## molybdenum tungsten sulfide MoWS₄ (P-6m2), Sb substitutional on Mo (SbMo), -1% biaxial strain in the (0001) plane, 1/4 doping
PW91 results
remark: doubtful
total magnetic moment per cell: 0.000 μ_B
maximum spin magnetic moment on a single atom: 0.000 μ_B

## scandium indium gallium oxide ScIn₂GaO₆ (R3), neutral vacant In site (VIn) (site 1 of 2), 40 atoms per supercell
DFT (PBEsol) results
total magnetic moment per cell: 2.999 μ_B
maximum spin magnetic moment on a single atom: 0.418 μ_B

## SnSiO₄ (I-4), Sb substitutional on Si (SbSi), 1/5 substitution
DFT (PBEsol) results
total magnetic moment per cell: 0.926 μ_B
maximum spin magnetic moment on a single atom: 0.094 μ_B

## lithium indium oxide (I4₁/amd), neutral Li antisite on the In site (LiIn), 32-atom simulation cell, +1.2% equibiaxial strain parallel to (001)
DFT (PBE) results
total magnetic moment per cell: 2 μ_B
maximum spin magnetic moment on a single atom: 0.136 μ_B

## γ-GaSe (R3m), neutral Se-on-Ga antisite (site 2 of 2), under -1% of biaxial strain in the (0001) plane, 28-atom cell
r2SCAN+D3(BJ) results
remark: doubtful: the moment doesn't fit the electron count, so bands are partly filled on this k-mesh
total magnetic moment per cell: 1.366 μ_B
maximum spin magnetic moment on a single atom: 0.235 μ_B

## zirconium titanium oxide Zr₃TiO₈ (I-42m), neutral Li interstitial defect (Liᵢ), 24 atoms per supercell
DFT (PBE) results
remark: doubtful
total magnetic moment per cell: 1 μ_B

## 2H-chromium diselenide, neutral B interstitial defect (Bᵢ), 24-atom simulation cell, +1% equibiaxial strain parallel to (0001)
r2SCAN meta-GGA results
remark: doubtful
total magnetic moment per cell: 9 μ_B
maximum spin magnetic moment on a single atom: 2.481 μ_B

## GdYSb2 (R-3m), Zr substituting for Gd, 1 in 7
DFT (PBE) results
total magnetic moment per cell: 41.83 μ_B
maximum spin magnetic moment on a single atom: 6.948 μ_B

## B2 cesium chloride, neutral vacant Cs site (VCs), 32 atoms per supercell
r2SCAN meta-GGA results
remark: doubtful: the moment doesn't fit the electron count, so bands are partly filled on this k-mesh
total magnetic moment per cell: 0.805 μ_B
maximum spin magnetic moment on a single atom: 0.026 μ_B

## Mo₂S₃Se (P3m1), Bi substitutional on Se (BiSe), 1/4 substitution
HSE06 hybrid DFT results
remark: doubtful
total magnetic moment per cell: 0.003 μ_B
maximum spin magnetic moment on a single atom: 0.002 μ_B

## magnesium zinc oxide MgZn₄O₅ (Imm2), Fe substitutional on Zn (FeZn) (site 2 of 2), 12.5% Fe doping
DFT (PBEsol) results
remark: doubtful: the moment doesn't fit the electron count, so bands are partly filled on this k-mesh
total magnetic moment per cell: 4.282 μ_B
maximum spin magnetic moment on a single atom: 3.587 μ_B

## cadmium zinc sulfide CdZnS₂ (R3m), Au substitutional on Zn (AuZn), 1/7 substitution
revPBE results
remark: doubtful: the moment doesn't fit the electron count, so bands are partly filled on this k-mesh
total magnetic moment per cell: 0.853 μ_B
maximum spin magnetic moment on a single atom: 0.229 μ_B

## 8H-silicon carbide (P6₃mc), N substitutional on C (NC) (site 1 of 4), 4.17% N doping
DFT (PBE) results
remark: doubtful
total magnetic moment per cell: 0.000 μ_B
maximum spin magnetic moment on a single atom: 0.000 μ_B

## SiGe (Cm), Co substitutional on Si (CoSi) (site 4 of 6), 8.33% Co doping
DFT (PBE) results
remark: doubtful
total magnetic moment per cell: 0.926 μ_B
maximum spin magnetic moment on a single atom: 0.634 μ_B

## CuAlCl4 (P-42c), Si substituting for Al, 1 in 4
DFT (PBEsol) results
total magnetic moment per cell: 0.999 μ_B
maximum spin magnetic moment on a single atom: 0.225 μ_B

## gold(I) bromide (Fddd), Se substitutional on Br (SeBr), +2% biaxial strain in the (110) plane, 1/16 doping
r2SCAN meta-GGA results
total magnetic moment per cell: 1 μ_B
maximum spin magnetic moment on a single atom: 0.373 μ_B

## boron subphosphide (R-3m), C substitutional on P (CP), 1/4 substitution
PW91 results
remark: doubtful
total magnetic moment per cell: 0.500 μ_B
maximum spin magnetic moment on a single atom: 0.010 μ_B

## rock-salt PbTe (Fm-3m), In substituting for Pb, 1 in 16
DFT-LDA results
remark: doubtful
total magnetic moment per cell: 0.410 μ_B
maximum spin magnetic moment on a single atom: 0.087 μ_B

## magnesium zinc oxide Mg₃ZnO₄ (R-3m), H substitutional on O (HO) (next to 3 Mg and 3 Zn), 1/16 substitution
DFT (PBEsol) results
remark: doubtful
total magnetic moment per cell: 0.244 μ_B
maximum spin magnetic moment on a single atom: 0.013 μ_B

## thallium vanadium selenide Tl₃VSe₄ (I-43m), P substitutional on Se (P_Se), 1/16 substitution
mBJ results
total magnetic moment per cell: 1 μ_B
maximum spin magnetic moment on a single atom: 0.236 μ_B

## hafnium zirconium tin selenide HfZrSnSe₆ (P3m1), Ta substitutional on Zr (TaZr), 1/4 substitution
DFT-LDA results
remark: doubtful
total magnetic moment per cell: 0.097 μ_B
maximum spin magnetic moment on a single atom: 0.030 μ_B

## indium gallium aluminum nitride In₃GaAl₂N₆ (P3m1), C substitutional on N (CN) (site 4 of 6), 1/18 substitution
DFT (PBEsol) results
remark: doubtful
total magnetic moment per cell: 0.120 μ_B
maximum spin magnetic moment on a single atom: 0.035 μ_B

## scandium zinc oxide Sc₂ZnO₄ (R3m), Ti substitutional on Sc (TiSc) (6-fold site), 1/8 substitution
DFT (PBEsol) results
remark: doubtful: the moment doesn't fit the electron count, so bands are partly filled on this k-mesh
total magnetic moment per cell: 0.748 μ_B
maximum spin magnetic moment on a single atom: 0.525 μ_B

## HfTi3O8 (Cm), Sb substituting for Ti (site 3 of 3), 16.7% Sb
WC results
remark: doubtful: the moment doesn't fit the electron count, so bands are partly filled on this k-mesh
total magnetic moment per cell: 0.833 μ_B
maximum spin magnetic moment on a single atom: 0.142 μ_B